{"formula": "carbon on oxygen's site with extra fluorine near the interface of amorphous SiO₂ on amorphous InGaZnO₄, model 2", "case": "4.0 Å into the amorphous InGaZnO4 from interface 1", "xc": "HSE06", "remark": "one site in one model; includes a wider rearrangement of the stack; an unsure charge correction; not checked against measurements", "F dissociation energy to interstitial F 7.0 Å into a-InGaZnO₄, EF at the VBM of a-InGaZnO₄ [eV]": -1.43, "energy to release F to an interstitial site 7.0 Å into amorphous InGaZnO₄, Fermi level at mid-gap of amorphous InGaZnO₄ [eV]": 1.65, "F binding energy relative to interstitial F 7.0 Å into a-InGaZnO₄, positive if bound, EF at the CBM of a-InGaZnO₄ [eV]": 1.97}